Simulation summary

| Formula | Case | Theory | Remark | Result |
|---|---|---|---|---|
| gas-phase oxidative addition NbHCp2 + CH3OH → NbH2(CH3O)Cp2 | - | ωB97X-D3(BJ) | - | ΔS‡(298 K, 1 bar) relative to separated reactants on the singlet surface -186.3 J/(mol K); change in zero-point energy on going from the free reactants to the singlet transition state -1.6 kJ mol⁻¹ |
| gas-phase reaction Sc(Me-amd)3 → Sc(CH3NC(CH3)NCH2)(Me-amd) + HMe-amd | HMe-amd: N,N'-dimethylacetamidine, Me-amd: N,N'-dimethylacetamidinate | PBE0-D3(BJ) | the same calculation in ωB97M-V missed its lab check on main-group barriers; the saddle lies below the separated products; a bond opens before this saddle, over an unknown barrier | transition-state entropy relative to reactants at 298 K and 1 bar, one step -28 J/(mol K) |